Compound; Space group; System; Theory; Remark; Electron affinity [eV]; observed
As5 Ga6 P1(0 1 0); Cm; 12.1 Å thick film; GGA-PBE; -; 3.94; -
α-Ga2O3; R-3c; (0001) surface, 6.8 Å film; PW91; -; 4.29; Ga2O3 (β): electron affinity = 4 eV (bulk)
Mo1 S2 Te2 W1; Cm; two-dimensional crystal, 1 ML; HSE06@PBE; doubtful; 2.87; -
rutile hafnium(IV) oxide(0 0 1); P4₂/mnm; 6.4 Å thick film; vdW-DF-C09; -; 2.09; HfO2 (phase not stated): electron affinity = 2.7 eV
K5Cl3Br2; C2/m; (100) surface, 19.9 Å film; HSE06@PBE; -; 2.23; -
wurtzite AlN; P63mc; (10-10) surface, 5.4 Å film; HSE06@PBE; -; 2.84; AlN (P63mc): electron affinity = 1.9 eV
hafnium(IV) selenide; -; Pt on the Hf site in a sheet, 1 in every 12 substituted; GGA-PBE; -; 4.90; -
B1 silver monochloride(0 0 1); -; 10.9 Å thick film; GGA-PBEsol; -; 4.50; AgCl (Fm-3m): electron affinity = 3 eV
titanium(IV) oxide(B); -; (1 0 0) face, 11.6 Å thick film; GGA-PBE; -; 4.45; TiO2 (phase not stated): electron affinity = 4 eV
O7 Sc2 Si1 Ti1(0 1 0); Cm; 4.4 Å thick film; RPBE; -; 1.88; -
ordered ZnS₀.₆Te₀.₄(1 0 0); C2; 17.8 Å thick film; GGA-PBE; -; 3.95; -
wurtzite CdTe; P63mc; (10-10) surface, 11.9 Å film; MS2; -; 3.90; CdTe (zinc blende, F-43m): electron affinity = 4.28 eV (300 K)
Pt1 Se1 Te1(112̄0); P3m1; 3.9 Å thick film; GGA-PBE; -; 3.88; -
cubic boron monoarsenide(1 1 0); F4̄3m; 11.9 Å thick film; r²SCAN; -; 4.89; -
ordered In₀.₅Ga₀.₅As(112̄0); P3m1; 6.3 Å thick film; GGA-PBE; -; 4.33; -
CrOCl; Pmmn; sheet, 2 layers; r²SCAN; -; 4.93; -